Crystal; System; Functional; Remark; Result
bare W(110); C atom (bonded to 2 H, C and I) of intact adsorbed EtI, coverage 0.88 per nm²; r2SCAN+rVV10; at best metastable, as a reacted form is lower; "bond length C-H 1.09 Å; bond length C-C 1.50 Å; bond length C-I 2.26 Å; height above the adsorbate-free surface's top heavy atom 3.5 Å"
amorphous InGaZnO4 slab bearing 6.9 OH per square nanometer of surface; band of the Ga-O stretch of OH bonded to Ga (one mode per cell) at the reacting site before the step O-SnMe3* + H2O → O-SnMe2(OH)* + CH4 (earlier: SnMe4 binds at O-H and loses Me as CH4), 1.2 nm² cell; rev-vdW-DF2; one small patch, and a learned potential made the glass; mean length of the stretching bonds 1.847 Å
amorphous In-Ga-Zn-O (In:Ga:Zn = 1:2:1); "O atom (bonded to 2 Ga and 1 Zn; 2.92 Å from the defect) at an O vacancy (charge 0; the missing O was bonded to 1 In and 3 Ga; nearest metals Ga at 1.4 Å, In at 2.0 Å, Ga at 2.3 Å, Ga at 2.6 Å and Ga at 3.5 Å)"; r²SCAN; "not checked against measurements; a learned potential made the glass; with the core hole its sign may differ"; "initial-state O 1s binding-energy shift (relative to its element's mean in the defect-free film) 0.20 eV; initial-state O 1s binding-energy shift (relative to the same atom without the defect) -0.25 eV"
amorphous indium-zinc oxide (5:1 In:Zn); "O atom (bonded to 2 In and 1 Zn; to 2 In and 2 Zn without the defect; 2.81 Å from the defect) at interstitial H (charge -1; as a hydroxyl; nearest metals In at 2.4 Å, In at 2.7 Å, In at 2.8 Å, In at 2.8 Å and Zn at 3.2 Å)"; r²SCAN; "such values missed their lab check; a learned potential made the glass; it may ionize in a larger cell; metals trap two of the electrons, and in HSE06 such forms are almost never as stable as charge +1; includes a lasting rearrangement of the glass"; "quadrupole coupling C_Q of ¹⁷O 3.35 MHz; field-gradient asymmetry η 0.68"
gaseous ZrH(iPr)3; name: hydridotriisopropylzirconium; ωB97X-D3(BJ); -; "Hirshfeld charge on the Zr atom 0.49 e; Hirshfeld charge on the lone H on the central Zr -0.21 e; least positive Hirshfeld charge on one isopropyl ligand -0.11 e; most positive Hirshfeld charge on one isopropyl ligand -0.07 e"
gas-phase abstraction Cu(P(CH3)3)Cp + CH3 → Cu(P(CH2)(CH3)2)Cp + CH4; -; PW6B95-D3(BJ)//ωB97X-D3(BJ); the same calculation in ωB97M-V missed its lab check on transition metals' reaction enthalpies; reaction enthalpy at 298 K -25.8 kJ/mol
Mo(PhEt)2 adsorbed on Mo(110) precovered with 9.1 CO per nm²; 1.75 nm² cell, PhEt: ethylbenzene; r2SCAN+rVV10//rev-vdW-DF2; "the same calculation in rev-vdW-DF2 missed its lab check on clean surfaces; includes a transfer of charge that depends on the cell, and is probably overstated; it binds differently on the clean surface"; change in adsorption energy from the clean surface (positive if weaker) 0.13 eV
reaction Ru(PhEt)(chd)* → Ru(PhEt)* + chd* on Ru(10-15) precovered with 5.9 O per nm²; 1.69 nm² cell, PhEt: ethylbenzene, chd: 1,3-cyclohexadiene; harmonic transition-state theory on optB88-vdW//rev-vdW-DF2; "the same calculation in rev-vdW-DF2 missed its lab check on clean surfaces' barriers; a bond is so stretched that an adsorbate may be little more than its pieces; the layer rearranges into a higher form than its reference, and a lower one may exist; the barrier may be far too high, as the path may not begin at the reactant's lowest pose; the search may have missed a lower arrangement of the layer; only an estimate, as no saddle converged; may be too fast, as any rise to the separated fragments isn't counted"; "log10 of the forward rate constant in s⁻¹ (200 °C) 8.3; log10 of the forward rate constant in s⁻¹ (300 °C) 9.4; log10 of the forward rate constant in s⁻¹ (400 °C) 10.2"
hydroxylated wurtzite ZnO(10-10), with 3.0 terminal OH, 3.0 bridging OH and 3.0 H2O per nm²; "surface O atom (bonded to 3 Zn, and to Zn of the adsorbate; 1.6 Å below the adsorbate-free surface's top heavy atom) beside the adsorbed product of the step O-H* + ZnEt2 → O-ZnEt* + C2H6, coverage 0.75 per nm²"; PBEsol ΔSCF on r2SCAN+rVV10 geometries; "its lab check passed, but had no case like this; the product may have lower forms"; "core-level O 1s binding energy (from the vacuum level of the adsorbate-free surface, calibrated to one measured line) 535.29 eV; core-level O 1s binding-energy shift (relative to the substrate's own line) 0.24 eV"
elementary step HCO* → CH* + O* at the Si/Ti-terminated (0001) surface of Ti5Si3; -; r2SCAN+rVV10//rev-vdW-DF2; "not checked against measurements; run without spin, with rev-vdW-DF2's change with spin added; the program warned about an electronic state; an adsorbed atom has sunk below the surface"; reaction energy (each species adsorbed separately) -2.66 eV
monoclinic HfO2; La(Hf)–W(Hf) center, charge 0, spin 1/2, about C1 symmetry, nucleus: Hf with 7 O at 2.04 to 2.39 Å, 3.47 Å from the atom with the most spin; PBEsol on HSE06 geometries; -; net spin on the atom (in its Voronoi cell) 0.010 electrons
Mn_3 adsorbed on TMS-functionalized α-cristobalite SiO2(101) (2.4 O-TMS and 2.4 OH groups per nm²); lowest form found, unreacted with the surface; rev-vdW-DF2; "the same calculation in r2SCAN+rVV10 missed its lab check; may include a change of the surface itself; an atom lies within the surface; rests on an intact structure that is metastable against reacting with the surface; its magnetic state differs between methods"; binding energy per atom against free atoms (positive if bound) 0.97 eV
antipolar Pbca phase of HfO2 with Ca and Nb substituted on 6.25% and 12.5% of the cation sites, respectively; stress-free, one quasi-random Hf26Nb4Ca2O64 cell; r2SCAN+rVV10; -; volume per cation site 32.92 Å³
first transition state for Zn–S bond cleavage in Zn(OH)(H2O)2-SH (ZnS cluster model) by H3PO4 in water; "3 further explicit waters, etchant at 1 mol/L, a path on which the metal first binds the new group; at this point: Zn-O forms"; ωB97M-V/SMD//B3LYP-D4; -; "Zn-S Wiberg bond order (bond to the leaving group) 0.38; intrinsic atomic orbital charge on the central Zn 1.47 e; intrinsic atomic orbital charge on the leaving S -0.77 e; Zn-O Wiberg bond order (forming bond) 0.04"
glassy SrTiO3; reaction Sr-O + NH3 → Sr-NH2 + H-O of one molecule with one Sr-O bond, at one 2.5 Å bond picked as typical, with the attacked Sr bonded to 8 O, and the leaving O to 1 Ti and 3 Sr at angles of 94°, 106° and 114° to the bond; r2SCAN on r2SCAN+rVV10 geometries; "barely checked against measurements; a learned potential made the glass; other bonds change too; probably about 0.2 eV too low, to judge by coupled cluster on molecules; the search is unsure in glasses with a metal"; "transition-state energy (relative to the free gas and the empty glass) 1.82 eV; activation barrier (from the molecule's lowest state beside the bond) 0.78 eV"
near-interface Si dangling bond with three C neighbours at nitrided SiO2 on the (0001) and (000-1) faces of 4H-SiC; 0.7 Å into the 4H-SiC from interface 1, the Si face, (0001), of 4H-SiC against nitrided SiO2, total charge 0, reaction: Si• + NH3 → Si-NH2 + H; r2SCAN+rVV10 + transition-state theory with a kT/h prefactor; "one path at one site in one model; the bonds that change differ from those named; not checked against measurements"; "log10 of the zero-point-corrected reverse rate per second (at 125 °C) 8.8; log10 of the zero-point-corrected reverse rate per second (at 400 °C) 10.7"
amorphous indium-gallium oxide (3:1 In:Ga); In atom (bonded to 5 O at 2.01 to 2.34 Å), defect-free, quenched sample 5; LAK on r2SCAN geometries; "such values missed their lab check, which had only other elements; a learned potential made the glass"; quadrupole coupling C_Q of ¹¹⁵In -338 MHz
ClF3 adsorbed on bare hexagonal La2O3(0001); coverage 0.83 per nm², reacted: split into FCl (on La) and 2 × F (on La), 2 Cl-F bonds opened; HSE06-D3//r2SCAN+rVV10; "not checked against measurements; other products may be lower"; reactive adsorption energy from the gas (negative if exothermic) -4.49 eV
amorphous gallium-zinc oxide (5:1 Ga:Zn); "O atom (bonded to 4 Ga; to 3 Ga without the defect; 3.72 Å from the defect) at an O vacancy (charge +2; the missing O was bonded to 3 Ga; nearest metals Ga at 2.3 Å, Ga at 2.3 Å, Ga at 2.9 Å, Ga at 3.0 Å and Zn at 3.3 Å)"; r²SCAN; "such values missed their lab check; a learned potential made the glass; includes a lasting rearrangement of the glass"; "quadrupole coupling C_Q of ¹⁷O -2.84 MHz; field-gradient asymmetry η 0.54"
Ruddlesden–Popper (RP) compound Ca4Ti3O10; (001) film at 0% biaxial strain, space group P21/c, the ideal Ruddlesden-Popper cell's axes a ≤ b, single domain at 0 K and fixed strain; r2SCAN+rVV10 with PBEsol's Born charges and ε∞; "this method missed its lab check; the Ruddlesden-Popper cell can't hold tilts that may lower it"; "lowest principal static permittivity 34.0; middle principal static permittivity 158; highest principal static permittivity 194"
the gas-phase abstraction Hf(CH3O)4 + O → Hf(CH3O)3(HCHO) + OH; -; r2SCAN-D4//ωB97X-D3(BJ); "the same calculation in ωB97M-V missed its lab check on activation energies; the saddle lies below the separated products"; activation enthalpy at 298 K (from separated reactants, triplet path) -63.0 kJ/mol
CuAu-I ordered InGaAs2; Zn(Ga)–v(As) center, In and Ga in alternate (001) planes (the real alloy is mostly random), charge 0, atom: In with 3 As at 2.69 to 2.75 Å and 1 In at 3.03 Å, 2.1 Å from the defect; PBEsol ΔSCF on r2SCAN geometries; "such values missed their lab check, which had only other elements; one k-point can split like atoms by about 0.3 eV"; core-level In 3d binding-energy shift (relative to the perfect crystal) -0.05 eV
gaseous Zr(OMe)3(OSiMe3); name: trimethoxo(trimethylsiloxo)zirconium; B2GP-PLYP-D3(BJ)//ωB97X-D3(BJ); not checked against measurements; "vertical ionization energy 9.62 eV; adiabatic ionization energy 8.71 eV"
acidic Si–Ge hydrolysis (cluster: SiH(GeH3)(OH)-GeH3, model for: SiGe, etchant: aq. H3O⁺); 3 further explicit waters, etchant at 1 mol/L, direct path with no adduct; PBE0-D3(BJ)/SMD//B3LYP-D4; "this method missed its lab check; probably too high, as the hydronium must stay beside the bond; ωB97M-V's barriers for Ge and SiGe are far above those from measured etch rates"; "Gibbs energy barrier at 25 °C (largest rise from the reactants or any minimum reached first) 135.6 kJ/mol; log10 of the Eyring rate per bond in s⁻¹ (25 °C, 1 mol/L of etchant) -11.0"